Calculated properties

crystal & symmetry & system & method & result \\
\hline
ZrNiGe & P63mc & (10-10) surface, 10.6 Å film & HSEsol & work function 4.8 eV \\
(100) tetragonal RhPtNi$_{2}$ surface & I-4m2, tetragonal & 3.6 Å thick layer & TASK & density of states within about 0.2 eV of the Fermi level 0.967 states/eV per atom; largest spin moment on one atom 1.205 μB \\
monoclinic WSSe & Pm, monoclinic & two-dimensional crystal, 1-layer slab & rVV10 & electron effective mass 0.39 m_e \\
BaCoTe2O8 & C2/m & (100) surface, 8.5 Å film & PBEsol+SOC & largest spin moment on one atom 1.880 μB; largest orbital moment on one atom, in size 0.029 μB \\
PdAl4Si & I41/amd & (110) surface, 10.5 Å film & PET-MAD-S 1.6 (machine-learned potential) & surface energy 1.2 J/m2 \\
tetragonal FeNiAl$_{2}$ & P4/mmm, tetragonal & - & GGA-PBEsol & density of states within about 0.4 eV of the Fermi level 0.665 states/eV per atom \\
FePd9Sn2 & P4/mmm & neutral H interstitial, 24-atom cell & GGA-PBEsol & largest shift of a host atom 0.040 Å \\
tetragonal ZrGaSe & P4/nmm, tetragonal & - & r2SCAN meta-GGA & lattice constant a 3.684 Å; lattice constant c 8.574 Å; density 6.848 g/cm³; mean distance to the nearest neighbour 2.710 Å; shortest distance between two atoms 2.605 Å \\
(100) monoclinic Fe$_{4}$Pt$_{3}$Pd$_{2}$ surface & C2/m, monoclinic & 8.0 Å thick layer & HSE06 hybrid DFT & calculated band gap 0.0 eV \\
monoclinic Li$_{2}$MnI$_{5}$ & Cm, monoclinic & neutral missing Li atom (v$_\text{Li}$), 32-atom supercell, elemental reference states & MACE-MPA-0 (machine-learned potential) & formation energy 2.6 eV \\
monoclinic Ga$_{6}$PSb$_{3}$As$_{2}$ & C2, monoclinic & - & GGA-PBEsol & formation energy -0.2 eV/atom \\
rhombohedral Co$_{6}$Pd & R-3m, rhombohedral & - & GGA-PBEsol & elastic constant C13 129.3 GPa; elastic constant C33 431.1 GPa; elastic constant C44 91.63 GPa; largest spin moment on one atom 1.761 μB; Poisson's ratio (Hill average) 0.294; longitudinal speed of sound in a polycrystal 6.230 km/s \\